DFT results

compound, symmetry, case, functional, result, experiment
Hf2ZrTiS8, -, sheet, DFT-PBE, a-axis length 3.607 Å; unit cell dimension b 12.48 Å; average nearest-neighbor distance 2.510 Å; thickness excluding van der Waals radii 2.970 Å, -
CrAgCs₂Cl₆, P3̄m1, "ε_[112̄0] = -2%, uniaxial", DFT-PBE, a-axis length 7.379 Å; lattice parameter c 6.648 Å; theoretical density 3.428 g/cm³; average nearest-neighbor distance 2.668 Å; minimum first-shell distance around Cl 2.382 Å; longest Cl bond length in the first coordination shell 2.386 Å, -
VSrGe₃O₉, P6̄c2, -, PBE+U, a-axis length 6.740 Å; lattice parameter c 10.29 Å, -
fluorite-type nickel disilicide, -, at 16 GPa, DFT-PBE, a-axis length 5.292 Å; theoretical density 5.148 g/cm³; average nearest-neighbor distance 2.291 Å; minimum first-shell distance around Ni 2.291 Å; longest Ni bond length in the first coordination shell 2.291 Å; (V − V0)/V0 -8.479 %, "NiSi2 (Fm-3m) at ambient pressure: density 4.83 g/cm³; NiSi2 (fluorite, Fm-3m) at ambient pressure: a = 5.395 Å"
BaSrTi2O6, Amm2, +2% biaxial strain in the (001) plane, DFT-PBEsol, a-axis length 8.006 Å; unit cell dimension b 5.693 Å; lattice parameter c 5.533 Å; theoretical density 5.488 g/cm³; average nearest-neighbor distance 2.069 Å; minimum first-shell distance around Sr 2.655 Å, -
NbCrCSi, R3m, -, DFT-PBEsol, a-axis length 2.969 Å; lattice parameter c 19.16 Å; theoretical density 6.300 g/cm³; average nearest-neighbor distance 2.163 Å; minimum first-shell distance around Cr 1.944 Å; longest Cr bond length in the first coordination shell 1.944 Å, -
AlBN₂, R3m, -, DFT-r2SCAN, a-axis length 2.853 Å; lattice parameter c 13.97 Å; theoretical density 3.330 g/cm³; average nearest-neighbor distance 1.643 Å; minimum first-shell distance around Al 1.801 Å; longest Al bond length in the first coordination shell 1.872 Å, -
MoTiS₄, P6̄m2, at 2 GPa, PBE+D3(BJ), a-axis length 3.198 Å; lattice parameter c 11.57 Å; theoretical density 4.406 g/cm³; average nearest-neighbor distance 2.401 Å; minimum first-shell distance around Ti 2.395 Å; longest Ti bond length in the first coordination shell 2.395 Å, -